Formula  Symmetry  System  Method  Remark  Result
amorphous oxide of In and Zn in the atomic ratio 2:1  -  O atom (bonded to 2 In and 2 Zn; 3.09 Å from the defect) at an O vacancy holding two H (charge 0; as two H on metals; the missing O was bonded to 1 In and 2 Zn; nearest metals Zn at 2.0 Å, In at 2.1 Å, Zn at 2.3 Å, In at 3.4 Å and In at 3.4 Å)  LAK on r2SCAN geometries  such values missed their lab check; a learned potential made the glass; the sign means little, as η is near 1  quadrupole coupling C_Q of ¹⁷O 1.27 MHz
Ge(100)-(2×1)-H phase with all dimers doubly occupied as H–Ge–Ge–H  -  band of the C-H stretch of CH3 bonded to N (the lower in wavenumber of 2 such; one mode per cell) at the reacting site after the step Ge-H* + Hf(NEtMe)4 → Ge-NEtMe* + HfH(NEtMe)3, 1.3 nm² supercell  rev-vdW-DF2  the product may have lower forms  harmonic wavenumber 2844 cm-1
gallium(III) arsenide (GaAs)  F-43m  ordered N-for-As substitution (1 per 8 As sites), charge-neutral Ga8As7N cell with F-43m symmetry, under [111] uniaxial tensile stress, remaining stresses zero  DFT (r2SCAN)  the structure may change to another form before the highest stress  distance between the Ga-N neighbours that the load stretches most (at 6.6% tensile strain) 3.287 Å; distance between the Ga-N neighbours that the load stretches most (at 9.1% tensile strain) 3.543 Å; distance between the Ga-N neighbours that the load stretches most (at 11.6% tensile strain) 3.727 Å; distance between the Ga-N neighbours that the load stretches most (at 14.1% tensile strain) 3.865 Å; distance between the Ga-N neighbours that the load stretches most (at 16.6% tensile strain) 4.039 Å; distance between the Ga-N neighbours that the load stretches most (at 19.1% tensile strain) 4.181 Å
2H-MoSe2 (space group P63/mmc) with Tc replacing 4.17% of the Mo atoms (6.7×10²⁰ cm⁻³)  -  3D bulk layered phase, charge-neutral ordered dopants, undoped r2SCAN+rVV10 cell, mm2 dopant site, no spin-orbit  r2SCAN on r2SCAN+rVV10 geometries  not checked against measurements; another form is close in energy, and other methods may prefer it; one dopant per cell can't show mixed charge states  number of free carriers per dopant in the host's bands 0.00
gas-phase reaction SiH(CH3)3 + CH3SH → SiH(CH3)2(SCH3) + CH4  -  -  transition-state theory with Eckart tunneling on PW6B95-D3(BJ)//ωB97X-D3(BJ)  the same calculation in ωB97M-V missed its lab check on rates  log10 of the rate constant in cm³ molecule⁻¹ s⁻¹ (100 °C, high-pressure limit) -43.6; log10 of the rate constant in cm³ molecule⁻¹ s⁻¹ (200 °C, high-pressure limit) -37.5; log10 of the rate constant in cm³ molecule⁻¹ s⁻¹ (300 °C, high-pressure limit) -33.4; log10 of the rate constant in cm³ molecule⁻¹ s⁻¹ (400 °C, high-pressure limit) -30.5
single interstitial Mo atom in a-Y2O3  -  EF at midgap  DFT (r2SCAN)  not checked against measurements; a learned potential made the glass  most stable charge state 3 e
β-trisilicon tetranitride  -  complex formed by antisite Si on the N sublattice and Ti on the Si site, charge +1, on the N site with 3 Si at 1.73 Å, atom: Si with 1 N at 2.02 Å, 2 Si at 2.21 Å and 1 Ti at 2.43 Å, part of the defect  r2SCAN ΔSCF  such values missed their lab check; the frozen core may make Si's shifts 10 to 20% too large  core-level Si 2p binding-energy shift (relative to the perfect crystal) -2.40 eV; initial-state part of the Si 2p shift (relative to the perfect crystal) -1.57 eV; final-state (screening) part of the Si 2p shift (relative to the perfect crystal) -0.83 eV
gas-phase oxidative addition of PH3 to RhCl3 to form RhH(PH2)Cl3  -  -  PBE0-D3(BJ)//ωB97X-D3(BJ)  the same calculation in ωB97M-V missed its lab check on activation energies; the saddle lies below the product; a ground state's spin is unsure; spin-contaminated; a lower saddle may exist  activation enthalpy at 298 K (from separated reactants, singlet path) -43.2 kJ/mol